Compound, Symmetry, Case, Theory, Result
double perovskite Cs₂NaYbCl₆, -, under biaxial strain of -2.4% in the (001) plane, TASK, electron effective mass 1.42 m_0
Mn₃S₂Te, "P6₃mc, hexagonal", -, GAM, computed band gap 0.21 eV
C₂H₁₂Ga₂N₂, "P2₁/c, monoclinic", pressurized to 1.5 GPa, HSE06+D3, lattice parameter a 4.874 angstrom; lattice parameter b 7.004 angstrom; length of lattice vector c 10.09 angstrom; mass density 2.177 g cm⁻³; average nearest-neighbor distance ⟨dNN⟩ 1.227 angstrom; distance from nitrogen to the closest atom in its first coordination shell 1.019 angstrom
CdMnTe₂, "Cm, monoclinic", under biaxial strain of +2% in the (001) plane, DFT (PBEsol), electron effective mass 1.24 m_0